DFT results

1. potassium platinum telluride K$_{2}$PtTe$_{2}$ (space group Immm): r2SCAN, of the electrons alone, at long wavelengths n$_{max}$ − n$_{min}$ 1.144, refraction index 2.541
2. β-GaO(OH) (space group Pmn21): r²SCAN maximum electromechanical coupling coefficient k_t² 11.2 %, highest longitudinal piezoelectric charge constant 7.8 pC/N, maximum longitudinal piezoelectric stress coefficient 2.00 C/m2, highest e$_{31}$,f of a substrate-clamped film 1.09 C/m2, piezoelectric voltage coefficient g$_{33}$ along the direction of its maximum 60.4 mV m/N, maximum energy harvesting figure of merit e$_{31}$,f²/ε 13.0 GPa
3. Lu(BF$_{4}$)F$_{2}$ (space group Pnma): r²SCAN (remark: without LO-TO splitting) ω$_{max}$(Γ) 1153 1/cm
4. barium silver sulfide BaAg$_{2}$S$_{2}$ (space group P$\bar{3}$m1): r²SCAN Debye average elastic wave velocity (v$_{m}$) 2.05 km/s, maximum sound velocity over all directions 4.07 km/s, minimum sound velocity over all directions 1.45 km/s, polycrystalline acoustic impedance 21.7 MRayl, Cahill minimum thermal conductivity κ$_{min}$ at room temperature 0.48 W m⁻¹ K⁻¹
5. cesium tellurite (space group P$\bar{3}$): r2SCAN+rVV10 atomic volume 25.6 Å³/atom
6. rubidium lanthanum selenide RbLaSe$_{3}$ (space group Pmmn): r2SCAN+rVV10 density 4.91 g cm⁻³, E$_{compound}$ − E$_{competing}$ phases 52 meV/atom, cohesive energy (E$_{coh}$) 4.28 eV per atom
7. tantalum monosulfide (space group P6$_{3}$/mmc): r²SCAN enthalpy of formation -0.80 eV per atom
8. tetragonal TiMoO2(PO4)2 (space group P4/n, tetragonal): r2SCAN+rVV10 bulk elastic modulus 56 GPa
9. KBSe$_{2}$ (space group Fddd): r2SCAN+rVV10 calculated min. direct gap 2.48 eV
10. Sr-Cu-Hg compound Sr$_{2}$Cu$_{2}$Hg (space group R$\bar{3}$m): GGA-PBEsol net spin moment 0.00 μB/atom
11. Ga$_{2}$BAs$_{2}$O$_{8}$(AsO$_{4}$) (space group I$\bar{4}$), gap: G0W0: the Bethe-Salpeter equation (on r2SCAN's bands) BSE binding energy of the lowest singlet exciton 1.142 eV, energy of the first bright exciton relative to the lowest singlet exciton 93 meV, energy of the first non-dark singlet exciton relative to the lowest singlet 0.000 meV, total oscillator strength of the lowest bright exciton 0.31 per nm³, polarization-maximized oscillator strength of the lowest bright excitonic transition 0.5 per nm³, exciton singlet–triplet splitting 386.6 meV
12. Ba2CaWO6 (space group Fm-3m), carriers: both: a calculation of masses (PBEsol's bands fitted to HSE06's, with spin-orbit coupling only for holes) p-type Fermi surface complexity factor calculated with the HSE06 hybrid functional 4.7, assured hole Fermi surface complexity factor (HSE06) 4.7, minimum same-k energy spacing between the topmost valence band and the next near the valence band maximum in HSE06 0.00 eV
13. barium calcium chloride BaCaCl$_{8}$ (space group C2/m): r²SCAN r2SCAN high-frequency relative permittivity 3.07
14. silver gold telluride AgAuTe (space group Cmcm): HSE calculated bandgap energy 0.75 eV
15. delafossite AgScO$_{2}$: r2SCAN, of the electrons alone, at long wavelengths refraction index 2.319, n$_{max}$ − n$_{min}$ 0.092
16. copper indium tin telluride CuInSnTe$_{4}$ (space group I$\bar{4}$): HSE calculated bandgap energy 0.97 eV